First-principles data

DFT (r2SCAN) predicts that LiAl2SiB3O10 [P-1] has a rigidity modulus of 145 GPa and a modulus of elasticity of 344 GPa. DFT (r2SCAN) gives Ti2WO7 [C2/m] a crystallographic density D_x of 5.13 g/cc and a cohesion energy of 6.57 eV per atom. DFT (r2SCAN) predicts that Sr3Ti14N21 [P3] has a ΔE_f of -1.61 eV per atom. DFT (r2SCAN) predicts that 6H-Ba3NiRu2O9 has a magnetization M of 0.00 μ_B/atom. DFT (r2SCAN) predicts that the (101) ScPd5Sn surface [P4/mmm] has a work function of 4.44 eV. DFT (r2SCAN) gives BiNb2SbO8 [P21] a rigidity modulus of 42 GPa and a modulus of elasticity of 106 GPa. DFT (r2SCAN) gives the (011) surface of Ta5CN4 [Amm2] a surface formation energy of 3.00 J/m2. r2SCAN+rVV10 predicts that TaW17TcS35 [Cm] has a largest local moment of 2.97 μB, a saturation magnetisation μ_0M_s of 0.00 T and an energy of the lowest non-ferromagnetic order relative to the ferromagnetic state of -5 meV per magnetic atom. r2SCAN+rVV10 predicts that the (0001) CsPa3O8 surface [R-3m] (remark: may be polar) has a surface formation energy of 1.70 J/m2. r2SCAN+U gives the (001) surface of Mg13Mn17O48 [P-1] (on: anion) an energy of adsorption E_ad of H bound to an anion of -2.99 eV. DFT (r2SCAN) gives the (112) surface of RbReO4 [I41/a] a surface formation energy of 0.19 J/m2. DFT (r2SCAN) gives a neutral Ru monovacancy in Mg2RuH6 [Fm-3m] (ruthenium-rich environment) a defect formation enthalpy ΔH_f of 4.53 eV. DFT (r2SCAN) predicts that Al9Si8Te8 [R-3m] has a V/N of 27.5 A^3/atom. r2SCAN+rVV10 predicts that PtGe5As2 [P-1] has a ΔE_f of -0.14 eV per atom. DFT (r2SCAN) gives ThNH [P4/nmm] a ΔE_f of -1.42 eV per atom. DFT (r2SCAN) predicts that LaInPb5 [Cm] has a magnetization M of 0.00 μ_B/atom. DFT (r2SCAN) gives Zr4InGa11 [I4/mmm] a V/N of 17.6 A^3/atom. hybrid DFT (HSE06) predicts that CsPS4 [C222_1] has a calculated direct band gap of 3.52 eV and a calculated energy gap including spin-orbit interaction of 3.51 eV. DFT (r2SCAN) predicts that In3Ir(BO3)4 [P-1] has a V/N of 10.2 A^3/atom. DFT (r2SCAN) predicts that the (310) Y3Pd2 surface [P4/mbm] has a work function of 3.20 eV. DFT (r2SCAN) predicts that Mo2AlB2 [P4/mbm] has a crystallographic density D_x of 7.38 g/cc, a decomposition energy ΔE_d (compound minus competing phases) of -2 meV atom⁻¹, a cohesion energy of 5.94 eV per atom and a DOS at the Fermi level of 0.45 per eV per atom. r2SCAN+rVV10 gives the (12-32) PtOsP8F24 surface [R3m] a surface formation energy of 0.10 J/m2. DFT (r2SCAN) gives GaPaO4 [P2/c] a V/N of 11.7 A^3/atom. DFT (r2SCAN) predicts that Ca3MnN3 [Cmcm] has a calculated direct band gap of 0.71 eV. r2SCAN+rVV10 gives Cd2Zn5Cl12 [Cm] a magnetization M of 0.00 μ_B/atom. DFT (r2SCAN) gives the (100) Ca4(CN2)N2 surface [Pnma] a r²SCAN adsorption energy E_ads of molecularly adsorbed CH4 of -0.16 eV. DFT (r2SCAN) gives the (10-10) surface of Ba2RhPd [P-3m1] a work function of 1.63 eV. DFT (r2SCAN) predicts that MgNb8C6As4 [P2/m] has a V/N of 14.5 A^3/atom. r2SCAN+rVV10 predicts that the (10-2) LiCa3AlAs2Se2 surface [P2/m] has a surface formation energy of 0.71 J/m2. DFT (r2SCAN) predicts that ordered Cs0.5Na0.5Sn0.25Si2.75As2.5P0.5 [P1] has a bulk modulus B_0 of 25 GPa. DFT (r2SCAN) predicts that Sr4La2Bi2Mg3NiTa4O24 [P-1] has a magnetization M of 0.00 μ_B/atom. DFT (r2SCAN) predicts that InTa8B2Te8 [Cm] has a bulk modulus B_0 of 26 GPa.